CdHCl<sub>3</sub> (P2<sub>1</sub>/m) / r2SCAN+rVV10 / valence-band separation E<sub>v1</sub> − E<sub>v2</sub>: 0.04 eV
Cs<sub>2</sub>KScAs<sub>2</sub> (cesium potassium scandium arsenide) (Ibam) / r2SCAN+rVV10 / valence-band separation E<sub>v1</sub> − E<sub>v2</sub>: 0.34 eV
BiCdSe<sub>2</sub>I (C2/m) / r2SCAN+rVV10 / valence-band separation E<sub>v1</sub> − E<sub>v2</sub>: 0.10 eV
Ra2Pt3O8 (C2/m) / r²SCAN / valence-band separation E<sub>v1</sub> − E<sub>v2</sub>: 0.58 eV
SrZnAsO (P-3m1) / r²SCAN / valence-band separation E<sub>v1</sub> − E<sub>v2</sub>: 0.00 eV
RaGa<sub>2</sub>Te<sub>4</sub> (radium gallium telluride) (I422) / r2SCAN+rVV10 / valence-band separation E<sub>v1</sub> − E<sub>v2</sub>: 0.00 eV
CClF<sub>3</sub> (Cmc2<sub>1</sub>) / r2SCAN+rVV10 / valence-band separation E<sub>v1</sub> − E<sub>v2</sub>: 0.00 eV
CuAlGeS<sub>4</sub> (I-4) / r²SCAN / valence-band separation E<sub>v1</sub> − E<sub>v2</sub>: 0.00 eV
CsRb5H6 (C2/m) / r2SCAN+rVV10 / valence-band separation E<sub>v1</sub> − E<sub>v2</sub>: 0.08 eV
InSb<sub>3</sub>(PO<sub>4</sub>)<sub>6</sub> (Pc) / r²SCAN / valence-band separation E<sub>v1</sub> − E<sub>v2</sub>: 0.00 eV
Li<sub>2</sub>PbRh<sub>2</sub>O<sub>6</sub> (lithium lead rhodium oxide) (C2/m) / r²SCAN / valence-band separation E<sub>v1</sub> − E<sub>v2</sub>: 0.17 eV
MgScGaO4 (Imma) / r²SCAN / valence-band separation E<sub>v1</sub> − E<sub>v2</sub>: 0.01 eV
C<sub>12</sub>H<sub>12</sub>FNO<sub>3</sub> (P-1) / r2SCAN+rVV10 / valence-band separation E<sub>v1</sub> − E<sub>v2</sub>: 0.17 eV
Y(SO<sub>4</sub>)(OH) (P2<sub>1</sub>/c) / r²SCAN / valence-band separation E<sub>v1</sub> − E<sub>v2</sub>: 0.00 eV
K<sub>4</sub>CaF<sub>6</sub> (potassium calcium fluoride) (R-3c) / r²SCAN / valence-band separation E<sub>v1</sub> − E<sub>v2</sub>: 0.00 eV
KAcTiO<sub>4</sub> (potassium actinium titanium oxide) (P4/nmm) / r²SCAN / valence-band separation E<sub>v1</sub> − E<sub>v2</sub>: 0.00 eV
C<sub>7</sub>H<sub>16</sub>N<sub>2</sub>O<sub>9</sub> (P2<sub>1</sub>2<sub>1</sub>2) / r2SCAN+rVV10 / valence-band separation E<sub>v1</sub> − E<sub>v2</sub>: 0.00 eV
C<sub>7</sub>H<sub>7</sub>N<sub>3</sub> (Pca2<sub>1</sub>) / r2SCAN+rVV10 / valence-band separation E<sub>v1</sub> − E<sub>v2</sub>: 0.00 eV
RbNaTeF6 (P312) / r²SCAN / valence-band separation E<sub>v1</sub> − E<sub>v2</sub>: 2.76 eV
InGeTe3 (P-31m) / r2SCAN+rVV10 / valence-band separation E<sub>v1</sub> − E<sub>v2</sub>: 0.00 eV
ordered In<sub>0.5</sub>GaAl<sub>0.5</sub>S<sub>3</sub> (C2/c) / r²SCAN / valence-band separation E<sub>v1</sub> − E<sub>v2</sub>: 0.00 eV
CsC<sub>4</sub>O<sub>2</sub>N<sub>2</sub>H<sub>3</sub>S (C2/m) / r²SCAN / valence-band separation E<sub>v1</sub> − E<sub>v2</sub>: 0.33 eV
Cs<sub>2</sub>LiTlF<sub>6</sub> (cesium lithium thallium fluoride) (Fm-3m) / r²SCAN / valence-band separation E<sub>v1</sub> − E<sub>v2</sub>: 0.00 eV
BaMgP2O7 (P21/c) / r²SCAN / valence-band separation E<sub>v1</sub> − E<sub>v2</sub>: 0.00 eV